## ZrNb2Mo2 (Cmcm)
DFT-r2SCAN results
absorption of a small sphere in water (400 to 700 nm): 12 μm²/μm³
absorption of a small sphere in water (700 to 1350 nm): 4.2 μm²/μm³